First-principles data

According to ωB97X-V, the gas-phase abstraction Ni(dmap)2 + OH → Ni(CH3N(CH2)CH2CH(CH3)O)(dmap) + H2O (dmap: 1-dimethylamino-2-propoxide) (remark: spin-contaminated) has a partial atomic charge (Hirshfeld) on Ni in product 1 of 0.27 e.